Simulation summary

We ran hybrid DFT (HSE06) on oxygen-vacancy–hydrogen complex near the interface of an amorphous HfO2 film on amorphous SiO2 (2.7 Å from interface 1 on the amorphous HfO2 side) (remark: one site in one model; a metastable level; includes a wider rearrangement of the stack; this method missed its lab check) and found that its thermodynamic transition level ε(0/-1) relative to the valence band maximum of amorphous HfO2 is 4.34 eV.